Q: What does r2SCAN give for W-site Re in amorphous Ru46W28N26 (site-averaged) (remark: a learned potential made the glass)?
A: The Bader charge of Re is 0.79 e, the Bader volume of Re is 14.4 Å³, the magnetic moment of Re is 0 μB and the distance from Re to its nearest atom is 2.00 Å.

Q: What does r2SCAN give for vacancy-mediated Re diffusion in divanadium nitride (space group No. 162) (occupying the V lattice site, associated with a missing V atom)?
A: The Bader charge of Re (at the transition state) is 0.09 e, the magnetic moment of Re (at the transition state) is 0 μB, the relaxation volume (at the transition state) is 1.4 Å³, the shortest Re-N distance (at the transition state) is 1.98 Å and the shortest Re-V distance (at the transition state) is 2.32 Å.

Task: estimate the r2SCAN result for the Re interstitial (Re_i) in dimolybdenum nitride (space group No. 141).
Answer: Bader charge of Re -0.43 e, magnetic moment of Re 0 μB, relaxation volume 23.4 Å³, shortest Re-N distance 2.13 Å and shortest Re-Mo distance 2.30 Å